Simulation summary

r2SCAN+rVV10 gives polar o-HfO2 with 25% of the cations replaced by Sn (stress-free, one quasi-random Hf24Sn8O64 cell, uniform polarization reversal with oxygen crossing the cation planes, through Pbcm) (remark: this method missed its lab check; real films switch at far lower fields) a forward-switching intrinsic Ec, from the steepest gradient of the energy–polarization path of 16.5 MV/cm and a backward intrinsic coercive field (maximum-slope estimate from the switching path) of 16.5 MV/cm. LAK on r2SCAN geometries predicts that an In atom (bonded to 5 O; to 6 O without the defect; 2.32 Å from the defect) at an O vacancy (charge 0; the missing O was bonded to 3 In and 1 Ga; nearest metals Ga at 1.8 Å, In at 2.0 Å, In at 2.3 Å, In at 2.6 Å and Ga at 3.6 Å) in amorphous InGaZnO4 (remark: such values missed their lab check, which had only other elements; a learned potential made the glass; it may ionize in a larger cell) has a C_Q (e²qQ/h) of ¹¹⁵In of 256 MHz. r2SCAN on PBEsol geometries gives randomly distributed Al vacancies in tetragonal Re2Al (space group I4/mmm) (6.2 per 100 lattice sites, or 19% of the Al sites) (remark: a cell changed shape, which a film might not allow) a N(EF) of 0.43 states/(eV atom). rev-vdW-DF2 gives a sliding α-In2Se3 vdW bilayer (inner cation planes fourfold coordinated, initial stacking AcBbA BcCaB, final stacking AcBbA CaAbC) (under a vertical pressure of 0.5 GPa, sites lettered from the bottom, anions in capitals) (remark: not checked against measurements) a C11 component of the monolayer's 2D stiffness tensor of 66.2 N/m and a C12 component of the monolayer's 2D stiffness tensor of 25.6 N/m. ωB97M(2)//PBE0-D3(BJ) predicts that the gas-phase reaction [La(nPr)3]2 → 2 La(nPr)3 (remark: not checked against measurements) has a ΔH_diss at 298 K of 196.2 kJ/mol. PBEsol predicts that hexagonal elemental ruthenium (Ru) (space group P6_3/mmc) (in shear on (10-10) along [0001], other stresses relaxed) has a shear component of the Cauchy stress at an imposed shear strain of 14% of 19.8 GPa, a shear component of the Cauchy stress at an imposed shear strain of 14.9% of 19.2 GPa, a shear component of the Cauchy stress at an imposed shear strain of 15.8% of 17.6 GPa and a shear component of the Cauchy stress at an imposed shear strain of 17.5% of 10.8 GPa. transition-state theory on HSE06-D3(BJ)//r2SCAN+rVV10 predicts that the reaction [C2F3O2]* + Ru(tmm)(CO)3 → [C2F3O2]Ru(tmm)(CO)2* + CO (Ru(tmm)(CO)3 = tricarbonyl(trimethylenemethane)ruthenium) at a full inhibitor layer of CF3COOH (bound by CF3COOH + NH2* → C2O2F3* + NH3; 3.4 per nm²) on amorphous Si3N4 with 4.3 NH2 and 4.3 NH per nm² (1.16 nm² cell, gas at 10 Pa) (remark: not checked against measurements; an unconfirmed saddle; its edge-sharing tetrahedra may be unusually reactive; one patch of a glass that a learned potential made; the slab has a lower form; with estimated vibrations) has a log₁₀ of the net reaction rate per surface site (s⁻¹) at 150 °C, side reactions ignored of -17.2, a log₁₀ of the net reaction rate per surface site (s⁻¹) at 250 °C, side reactions ignored of -14.0 and a log₁₀ of the net reaction rate per surface site (s⁻¹) at 350 °C, side reactions ignored of -11.7. r2SCAN-D4/SMD//B3LYP-D4 with no outer waters gives the aqueous equilibrium [SiO(OH)3]⁻ + C2H5NO2 ⇌ [Si(C2H4NO2)(OH)4]⁻ (ligand, in any protonation state: glycinate) (remark: not checked against measurements, and ωB97M-V/SMD's mean absolute error on binding constants is 8.1 log units) a log_10 K (25 °C) of -0.9. DD-PBE0 on HSE06 geometries gives an interstitial H atom in baddeleyite-type hafnium(IV) oxide (charge 0, spin 1/2, about C1 symmetry, nucleus: O with 3 Hf at 2.05 to 2.14 Å and 1 H at 2.18 Å, 2.18 Å from the atom with the most spin) (remark: this charge is never the stable one) an isotropic hyperfine parameter a for ¹⁷O of -17.0 MHz, a ¹⁷O dipolar hyperfine coupling T (A∥ = a_iso + 2T) of -4.82 MHz, an e²qQ/h for ¹⁷O of -0.66 MHz and a Voronoi atomic spin population ρ of 0.027 electrons. rev-vdW-DF2 gives the reaction CHCHCHC* → CHCHC* + CH* on Ir(111) a TS bond distance of the cleaving C–C bond of 1.95 Å, a magnitude of the imaginary frequency at the transition state in the rigid-slab approximation of 464 cm⁻¹, a total net Bader charge of the adsorbed species in the TS geometry of -0.66 e and a zero-point energy contribution to the forward activation barrier of -0.08 eV. PBEsol on HSE06 geometries predicts that substitutional Fe in diamond cubic elemental silicon (space group Fd-3m) (charge 0, spin 2, about Cs symmetry, nucleus: Si with 3 Si at 2.34 to 2.36 Å and 1 Fe at 2.44 Å, 2.44 Å from the atom with the most spin) (remark: not a gapped ground state in this method; rough, as it's sensitive to the k-mesh; the isotropic part lacks core polarization) has a ²⁹Si Fermi contact term of 8.47 MHz and a ²⁹Si dipolar hyperfine coupling T (A∥ = a_iso + 2T) of 0.99 MHz. PBEsol gives the β-Ga2O3 (-203) twin boundary (remark: not checked against measurements; may depend on the cell's size) a grain boundary energy of 0.924 J/m^2. RPBE//r2SCAN+rVV10 gives the reaction OH* + EtSH → SEt* + H2O (surface group's replacement) on hydroxylated hexagonal La2O3(0001) at a coverage of 10.0 OH per nm² (1.20 nm² cell) (remark: not checked against measurements; the product isn't quite the equation's) an overall reaction energy, from separated reactants to separated products of 0.23 eV, a ΔE_rxn from the separated reactants to the adsorbed products, prior to desorption of 0.12 eV and a product desorption energy of 0.11 eV. r2SCAN-D4//ωB97X-D3(BJ) gives the gas-phase ion-pair formation e⁻ + AlBr3(PMe3) → AlBr2(PMe3)⁺ + Br⁻ + e⁻ (remark: not checked against measurements) a thermodynamic threshold energy at 0 K of 6.84 eV. HSE06 ΔSCF on r2SCAN geometries predicts that an O atom (of a hydroxyl; neighbours In at 2.19 Å (which has 5 O), In at 2.25 Å (6 O), In at 2.42 Å (6 O); H at 0.979 Å; 0.98 Å from the defect) at an O vacancy holding two H (charge +2; as one H on metal and a hydroxyl; the missing O was bonded to 4 In; nearest metals In at 2.1 Å, In at 2.2 Å, In at 2.7 Å, In at 3.1 Å and In at 3.5 Å) in amorphous In-Zn oxide (In:Zn = 2:1) (remark: a learned potential made the glass; without the cell's charged background, about 0.2 eV higher per unit of positive charge) has a XPS chemical shift ΔEb of the O 1s level relative to its mean in the defect-free film of 1.45 eV. transition-state theory on r2SCAN+rVV10 predicts that the reaction RuO4 → RuO3* + O* at a full inhibitor layer of benzenethiol (bound by PhSH → C6H5S* + ½ H2; 5.4 per nm²), less one molecule per cell, on bare Cu(111) (1.48 nm² cell, gas at 10 Pa) (remark: not checked against measurements; from a constrained structure, not a true saddle; the adsorbed precursor is ionized, so this holds only at about one per cell; the inhibitors move aside, over an unknown barrier; the top may be a constrained point on the way into the layer; with estimated vibrations) has a log10 A (s⁻¹), reaction from the adsorbed state, 250 °C of 12.1 and a log10 of the surface reaction rate constant relative to the adsorbed state, k in s⁻¹, T = 250 °C of 4.0. r2SCAN+rVV10 predicts that a single Cu adatom on one layer of pseudomorphic Cu on W(110) (remark: this method missed its lab check on metal adatoms; the added element's arrangement is assumed) has an adatom adsorption energy E_ads (gas-phase atom as zero, negative if bound) of -3.494 eV. optB88-vdW//r2SCAN+rVV10 gives the reaction Ru(tmm)(CO)3 → Ru(tmm)(CO)2* + CO (Ru(tmm)(CO)3 = tricarbonyl(trimethylenemethane)ruthenium) at a full inhibitor layer of CF3COOH (bound by CF3COOH + OH* → C2O2F3* + H2O; 3.4 per nm²), less one molecule per cell, on amorphous SiO2 with 4.1 OH/nm² (1.45 nm² cell) (remark: not checked against measurements; an unconfirmed saddle; one patch of a glass that a learned potential made; the slab has a lower form) an apparent barrier (transition state vs. separated reactants) of 0.99 eV, an activation barrier relative to the adsorbed state of 1.80 eV and a ΔETS = ETS(with inhibitor) − ETS(without inhibitor), best site on each surface of 0.29 eV. B3LYP-D4/C-PCM predicts that the second transition state in the aqueous cleavage of the Si-H bond of Si(SiH3)(NH2)(OH)-H (a cluster model of silicon with nitrogen) by F⁻ (3 further explicit waters, etchant at 1 mol/L, associative path; at this point: H transfer) has a silicon–hydrogen separation along the bond to the leaving group of 1.482 Å and an imaginary-mode frequency νi (magnitude) of 195 cm⁻¹. LAK on r2SCAN geometries gives an O atom (bonded to 1 In, 1 Ga and 1 Zn; 3.86 Å from the defect) at interstitial H (charge -1; as a hydroxyl; nearest metals Zn at 2.5 Å, In at 2.6 Å, Ga at 2.6 Å, Zn at 2.6 Å and Zn at 2.7 Å) in a-In–Ga–Zn–O with cation ratio In:Ga:Zn = 2:1:2 (remark: such values missed their lab check; a learned potential made the glass; it may ionize in a larger cell; metals trap two of the electrons, and in HSE06 such forms are almost never as stable as charge +1) a ¹⁷O quadrupolar coupling constant C_Q of 2.82 MHz. DD-PBE0 gives O interstitial in amorphous In-Ga-Zn-O (In:Ga:Zn = 1:3:2) (at a site where it rests at charge 0 as a peroxide ion, with O bonded to Zn at 2.06 Å, In at 2.16 Å, Zn at 2.17 Å, and O bonded to Zn at 1.94 Å, Zn at 1.99 Å, Fermi level at the conduction band minimum, against ½O2) (remark: a learned potential made the glass; not checked against measurements, and a related check on crystals missed; one site in one model) an energy required to form the defect in charge state 0 of 1.26 eV and an energy required to form the defect in charge state -2 of -2.26 eV. r2SCAN+rVV10 predicts that a shorted FeCAP made of (001)-oriented Pca21 Hf0.5Zr0.5O2 and (111)-oriented, titanium-terminated TiN electrodes (8 cation planes thick, ordered alloy, rock-salt TiN strained to fit the film, abrupt single-domain model, polarization counted from cubic fluorite, with 1/2 O removed for each outermost cation at its top interface, polarized toward the top interface, at the interface that the polarization points away from) (remark: not checked against measurements; the film became distorted at an interface) has a d(outermost film cations–first electrode plane) of 2.77 Å, a Δz_buckling (first electrode layer) of 0.18 Å, an electrode Bader charge (half nearest the interface) of 6.08 e/nm², an avg. Bader charge, outermost film O of -1.40 e and a maximum protrusion of film oxygen beyond the film's outermost cations of 1.67 Å. PBEsol gives cation–anion co-doped tetragonal Hf0.5Zr0.5O2 (P42/nmc) with Gd on 3.12% of cation sites and F on 1.56% of anion sites (stress-free, one quasi-random Zr16Hf15GdO63F cell) (remark: not checked against measurements) a mean optical dielectric constant of 5.33. RPBE on rescaled r2SCAN geometries gives a free-standing [110] NW (diameter 1.52 nm) of cubic rhodium aluminide (RhAl) (space group Pm-3m) (58 atoms per repeat, as Al29Rh29) (remark: this method missed its lab check on elements' work functions) an electron work function of 4.07 eV.